Calculated properties

* AlInB2PAs3 (Cm, #8): MACE-MPA-0+D3(BJ) (machine-learned potential) G_H 29.11 GPa, Hill Young's modulus E_H 77.73 GPa, Γ-point frequency of the computational cell's topmost phonon branch 449.9 cm-1, Poisson's ratio (Hill) 0.335, estimated Vickers hardness (empirical correlation) 4.396 GPa, longitudinal wave speed c_L in a polycrystal 4.988 km s⁻¹
* Ca2PbS3 (P-3m1, #164): PET-MAD-S 1.6 (machine-learned potential) G_H 36.28 GPa, Hill Young's modulus E_H 90.03 GPa, elastic modulus C11 100.8 GPa, elastic modulus C12 30.75 GPa, elastic modulus C13 39.97 GPa, elastic modulus C33 98.48 GPa